First-principles data

At the r2SCAN level, Mg2Cd2HgTe3Se2 (C2) shows an E_f of -0.76 eV atom⁻¹.